compound & space group & system & method & remark & result \\
\hline
the reaction cyclo[CH2CH2CH2CH2CH]* → cyclo[CH2CH2CH2CHCH]* + H* on Si-terminated CoSi2(111) & - & - & harmonic transition-state theory on rev-vdW-DF2 & this method missed its lab check on barriers & log₁₀ of the forward rate constant kf (s⁻¹) at 200 °C 3.2; log₁₀ of the forward rate constant kf (s⁻¹) at 300 °C 4.9; log₁₀ of the forward rate constant kf (s⁻¹) at 400 °C 6.2; log10 of the reverse rate constant in s⁻¹ at 300 °C, per site at unit coverages 8.1 \\
gallium interstitial in amorphous SiO2 & - & charge state 0, averaged over the lowest-energy site in each cell & DD-PBE0 on r²SCAN geometries & not checked against measurements; a learned potential made the glass & formation energy with μ_Ga set to the energy of an isolated Ga atom -0.03 eV \\
planar-constrained hexagonal h-GaN doped with Hf on 6.25% of cation sites and charge-balanced by 2.08% cation vacancies & - & fully relaxed Ga44Hf3N48 supercell, one special quasi-random structure & LDA & not checked against measurements & a-axis lattice constant 3.299 Å; unit-cell edge c 4.693 Å \\
periclase (magnesium monoxide) & - & Be incorporated on the Mg sublattice (Be_{Mg}), uncharged defect, beryllium relaxed away from the ideal site & HSE06 (partly with r²SCAN force constants) + T-matrix and Boltzmann transport & the same calculation in r2SCAN missed its lab check & critical defect density nc for a 10% loss of lattice thermal conductivity (LTC) at room temperature 4.3e+19 cm^-3; critical defect density nc for a 50% loss of lattice thermal conductivity (LTC) at room temperature 7.8e+20 cm^-3 \\
ScAl7N8 & Cm & interstitial W, an ordered alloy, in the growth that favours it most, with chemical potentials relative to the elements of 0 eV for W & r²SCAN with HSE06 band edges & a lower state may be missing; not checked against measurements & charge-state +2 formation energy (EF at the VB maximum) 3.00 eV; charge-state +1 formation energy (EF at the VB maximum) 5.96 eV; charge-state 0 formation energy (EF at the VB maximum) 10.18 eV; energy of defect formation with the Fermi level at the gap centre 8.35 eV \\
Ti_3/ZrN(100) (clean surface) & - & lowest-energy 2D structure, lying flat & r²SCAN+rVV10 & - & shortest Ti-Ti bond length in the cluster 2.74 Å; distance to the nearest surface N atom 1.95 Å; overall charge state of the cluster from Bader charge analysis 0.80 e; cluster-projected net spin moment, Hirshfeld scheme 3.3 μ_B; metal–support adhesion energy of the whole cluster, with the free cluster held in its adsorbed shape (positive if bound) 8.80 eV \\
atomic Br adsorbed on Si-terminated ZrSi2(021) (axes c < a < b) & - & - & detailed balance with unit sticking on optB88-vdW//rev-vdW-DF2 & the same calculation in rev-vdW-DF2 missed its lab check on binding energies & lg(k_des/s⁻¹) at T = 200 °C -22.1; lg(k_des/s⁻¹) at T = 300 °C -15.8; lg(k_des/s⁻¹) at T = 400 °C -11.3 \\
interstitial H near the interface of Al2O3 on As-terminated In0.5Ga0.5As(001) & - & 1.6 Å into the In0.5Ga0.5As from interface 2, the lower As-terminated (001) face of In0.5Ga0.5As against Al2O3, bonded to 1 As at charge +1, bonded to 1 As at charge -1, Fermi level at the VBM of In0.5Ga0.5As, against H2 molecules & r²SCAN & one site in one model; not checked against measurements & ΔHf (q = +1) -0.02 eV; ΔHf (q = 0) 0.36 eV \\
oxygen interstitial (O_i) in a-In-Ga-Zn-O with In:Ga:Zn = 3:2:1 & - & at a site where it rests at charge 0 as a peroxide ion, with O bonded to In at 2.11 Å, In at 2.34 Å, In at 2.56 Å, and O bonded to In at 2.17 Å, In at 2.26 Å, In at 2.31 Å, Fermi level at the conduction band minimum, against ½O2 & r²SCAN & a learned potential made the glass; not checked against measurements, and a related check on crystals missed; a single hole may be bound too weakly; one site in one model; includes a lasting rearrangement of the glass & charged-state formation energy (q = -1) 0.26 eV \\
amorphous indium gallium zinc oxide with an atomic ratio of In:Ga:Zn = 2:1:1 & - & Zn atom (bonded to 5 O; to 4 O without the defect; 2.29 Å from the defect) at interstitial H (charge -1; as a hydroxyl; nearest metals Zn at 2.1 Å, Zn at 2.3 Å, Ga at 2.3 Å, In at 2.7 Å and In at 3.0 Å) & r²SCAN & not checked against measurements; a learned potential made the glass; it may ionize in a larger cell; metals trap two of the electrons, and in HSE06 such forms are almost never as stable as charge +1; without the cell's charged background, about 0.2 eV higher per unit of positive charge; with the core hole its sign may differ & Zn 1s binding energy shift in the initial-state approximation, relative to the Zn mean in the pristine film -0.13 eV; ΔEB(Zn 1s, initial state) with respect to the same site in the defect-free cell -0.49 eV \\
Bi/1H-NbS2 free-standing monolayer with one S2 double vacancy, both S atoms of a column removed (one Bi atom) & - & - & r²SCAN+rVV10 on rev-vdW-DF2 geometries & not checked against measurements; noisy, as this method makes the sheet falsely magnetic & through-plane migration barrier across the sheet from the landing site 1.98 eV \\
α-Al2O3 & R-3c & Ir on Al's site, neutral, 1e20 defects/cm³ & r²SCAN + T-matrix and Boltzmann transport & this method missed its lab check & average inverse relaxation time for phonon-defect scattering at 2 THz (mass term only) 4.8 ns⁻¹; average inverse relaxation time for phonon-defect scattering at 3 THz (mass term only) 84 ns⁻¹; average inverse relaxation time for phonon-defect scattering at 4 THz (mass term only) 570 ns⁻¹; average inverse relaxation time for phonon-defect scattering at 6 THz (mass term only) 83 ns⁻¹; average inverse relaxation time for phonon-defect scattering at 8 THz (mass term only) 70 ns⁻¹; average inverse relaxation time for phonon-defect scattering at 12 THz (mass term only) 43 ns⁻¹ \\
Sn–O bond cleavage in Sn(OH)3-OSn(OH)3 (SnO2 cluster model) by two HF molecules in aqueous solution & - & pathway with the new ligand coordinating to the metal first, 3 additional explicit waters, preformed etchant complex at 1 mol/L & r²SCAN-D4/SMD//B3LYP-D4 & this method missed its lab check; the change with temperature is unreliable; the metal has fewer neighbors than in many solids, so may react far more easily than its film; the metal may hold too few waters; ωB97M-V's barriers on metals are below measured ones; forms with a further bridge, which can be much lower, were left out & decadic logarithm of the Eyring–Polanyi rate per bond in s⁻¹ at 80 °C with the pre-formed etchant complex at 1 mol dm⁻³ 2.9 \\
regular Zn-O bonding site near the all-amorphous interface of SiO2 on InGaZnO4 & - & 0.6 Å into the amorphous SiO2 from interface 1, total charge 0, reaction: among the atoms of Zn-O + NH3, a step that breaks In-O, In-O, Zn-O, Zn-O, Zn-O, Si-N and N-H and forms In-O, Zn-N, Zn-O, Zn-N and O-H & r²SCAN + transition-state theory with a kT/h prefactor & one path at one site in one model; a more direct path may be much lower; may include a change elsewhere in the stack; not checked against measurements & log10 kf (kf in s⁻¹, ZPE-corrected) at 125 °C -38.1; log10 kf (kf in s⁻¹, ZPE-corrected) at 400 °C -17.0; log10 of the reverse-reaction rate per second with zero-point vibrational energy correction, 125 °C -8.8; log10 of the reverse-reaction rate per second with zero-point vibrational energy correction, 400 °C 0.3 \\
bare Cu(111) versus amorphous SiO2 with 4.1 OH per nm² & - & initial uptake of (cyclopentadienyl)tris(dimethylamido)hafnium after the inhibitor butanethiol (100 Pa; a layer with a one-molecule gap in each cell wherever it stays), precursor at 10 Pa & transition-state theory on rev-vdW-DF2//r²SCAN+rVV10 (no better than guessing on published processes) & this method missed its lab check on sticking probabilities; first steps on ideal surfaces, not a film's selectivity; one patch of a glass that a learned potential made; the slab has a lower form; this approach missed its lab check on selectivity; uptake on Cu(111) is rough & orders of magnitude by which uptake on Cu(111) is faster than on SiO2 at 150 °C -29.6; orders of magnitude by which uptake on Cu(111) is faster than on SiO2 at 250 °C -25.2 \\
the aqueous equilibrium [Zr(OH)4(H2O)2] + C2H2O4 ⇌ [Zr(C2O4)(OH)2(H2O)3] + H2O & - & ligand, in any protonation state: oxalate & DLPNO-CCSD(T)/CBS//B3LYP-D4 plus ωB97M-V/SMD solvation with no outer waters & not checked against measurements, and ωB97M-V/SMD's mean absolute error on binding constants is 8.1 log units & log K at 25 °C 15.7 \\